{"compound": "HfSc₃N₄", "space_group": "Cmmm, #65", "method": "r2SCAN", "magnetic moment [μB per atom]": 0.0}
{"compound": "W₃TiC₄", "space_group": "R3̄m, #166", "method": "r2SCAN", "magnetic moment [μB per atom]": 0.0}
{"compound": "MoFeAs2", "space_group": "P21/m", "method": "r2SCAN", "magnetic moment [μB per atom]": 0.0}
{"compound": "La2CoN2", "space_group": "I4/mmm", "method": "r2SCAN", "remark": "the magnetic order is undecided", "magnetic moment [μB per atom]": 0.0}
{"compound": "OsMoWB", "space_group": "Cmc2₁, #36", "method": "r2SCAN", "magnetic moment [μB per atom]": 0.0}
{"compound": "Nb2N3", "space_group": "Pnma", "method": "LDA", "magnetic moment [μB per atom]": 0.0}
{"compound": "Ni₃₇PbO₃₈", "space_group": "R3̄, #148", "method": "r2SCAN+U", "magnetic moment [μB per atom]": 0.0}
{"compound": "Lu2Si2O7", "space_group": "P21/c", "method": "r2SCAN", "magnetic moment [μB per atom]": 0.0}
{"compound": "SrBaC₃", "space_group": "P1̄, #2", "method": "r2SCAN", "magnetic moment [μB per atom]": 0.0}
{"compound": "BeTe", "space_group": "Pnnm", "method": "r2SCAN+rVV10", "magnetic moment [μB per atom]": 0.0}
{"compound": "Co₃MnTi₂", "space_group": "R3̄m, #166", "method": "r2SCAN", "magnetic moment [μB per atom]": 0.8}
{"compound": "Co₂Ni₃O₆", "space_group": "C2/m, #12", "method": "r2SCAN+U", "magnetic moment [μB per atom]": 0.0}
{"compound": "RbSn12Te12I", "space_group": "R-3", "method": "r2SCAN+rVV10", "magnetic moment [μB per atom]": 0.0}
{"compound": "Ir₁₆Y₇LiO₄₈", "space_group": "P31m, #157", "method": "r2SCAN", "remark": "the magnetic order is undecided", "magnetic moment [μB per atom]": 0.0}
{"compound": "LaIr5", "space_group": "Imma", "method": "r2SCAN", "magnetic moment [μB per atom]": 0.0}
{"compound": "Ag₄Tl₅LiS₁₀", "space_group": "Pc, #7", "method": "r2SCAN+rVV10", "magnetic moment [μB per atom]": 0.0}
{"compound": "AlLuTe₃", "space_group": "R3m, #160", "method": "HSE06+D3", "magnetic moment [μB per atom]": 0.0}
{"compound": "Al₂BeC₂", "space_group": "P3m1, #156", "method": "r2SCAN", "magnetic moment [μB per atom]": 0.0}
{"compound": "AgPd6PtS8", "space_group": "P-4", "method": "OFR2", "magnetic moment [μB per atom]": 0.0}
{"compound": "LiAgMgZn3Al2O8", "space_group": "P2", "method": "r2SCAN", "magnetic moment [μB per atom]": 0.0}
{"compound": "Mo₂GeC", "space_group": "R3̄m, #166", "method": "r2SCAN", "magnetic moment [μB per atom]": 0.0}
{"compound": "TlHgInTe4", "space_group": "I-4", "method": "r2SCAN+rVV10", "magnetic moment [μB per atom]": 0.0}
{"compound": "Zr₂Cr₂GeO₁₂", "space_group": "Pbcn, #60", "method": "r2SCAN", "magnetic moment [μB per atom]": 0.0}
{"compound": "Fe2Co3Al", "space_group": "P4/nmm", "method": "r2SCAN", "magnetic moment [μB per atom]": 1.7}